Simulation summary

At the r2SCAN+rVV10 level, ZrPtGe<sub>2</sub> [P4/nmm] (using the ZrCoGe<sub>2</sub> cell parameters) shows a density of states within about 0.2 eV of the Fermi energy of 0.380 states/eV per atom.

According to DFT-PBEsol, SrZnO<sub>2</sub> [P3<sub>1</sub>21] has a Debye temperature derived from elastic moduli of 331.8 K.

At the SOGGA level, CaPb<sub>2</sub>Br<sub>6</sub> [R-3m] (remark: doubtful: it includes the strain energy of another functional's geometry) shows a ΔE<sub>f</sub> of -1.38 eV per atom.

At the r2SCAN+SOC level, VW [Pm-3m] ((1,1) superlattice) shows an average volume per atom of 14.4 A^3/atom.

According to DFT-PBEsol, MgZnO<sub>2</sub> [R3m] (biaxial ε<sub>∥</sub> = -1%, (0001) plane) has an average volume per atom of 11.7 A^3/atom.

At the DFT (LDA) level, Ag<sub>2</sub>GaBSeS<sub>3</sub> [P1] shows a ΔH<sub>mix</sub> relative to Ag<sub>2</sub>GaBS<sub>4</sub> (I-4) and Ag<sub>2</sub>GaBSe<sub>4</sub> (I-4) of 0.436 meV per atom.

According to DFT-PBEsol, CaCuSiGe<sub>2</sub> [I4mm] has a ρ<sub>0λ</sub> along c of 54.98 10⁻¹⁶ Ω m².

At the DFT-HSE06 level, CsRb2Au3P2 [R-3m] shows a computed smallest valence-to-conduction band gap at the same k-point of 1.798 eV and a hole conductivity effective mass (directional harmonic mean) of 0.657 m0.

At the DFT-r2SCAN level, Na<sub>3</sub>In<sub>3</sub>Se<sub>2</sub>S<sub>4</sub> [C2/m] shows a crystal density of 4.369 g/cm³, a mean nearest-neighbour distance of 2.718 Å, an a-axis lattice constant of 6.681 Å, a lattice parameter b of 11.59 Å, a cell parameter along the c axis of 6.868 Å and a conventional unit cell angle β of 90.20 °.

At the vdW-DF-cx level, LaYCN<sub>2</sub>O<sub>2</sub> [P3m1] (P = 20 GPa) (remark: without LO-TO splitting) shows a maximum zone-center phonon frequency (no LO-TO splitting) of 2208 1/cm.

At the r2SCAN+D3(BJ)-ATM level, BiSbAlS<sub>4</sub>Br [Cm] (biaxial ε<sub>∥</sub> = -1.6%, (001) plane) shows an average volume per atom of 23.4 A^3/atom.

At the PET-OMat-S (machine-learned potential) level, hexagonal Hf4AgN2S [P-6m2, no. 187] shows a ΔE<sub>f</sub> of -1.24 eV per atom.